{"compound": "an N vacancy with added F near the interface of Al2O3 on GaN(0001)", "system": "6.2 Å into the GaN from interface 2, the N face, (000-1), of GaN against Al2O3", "method": "TASK", "remark": "one site in one model; the same calculation in HSE06 missed its lab check", "transition level above valence band of GaN (+2/0) [eV]": 2.33}